Calculated properties

F-43m SiC(100) on Fm-3m SrSe(100)
functional: r2SCAN+rVV10 with HSE06 band edges
valence offset (film less substrate): 0.931 eV
conduction offset (film less substrate): 0.215 eV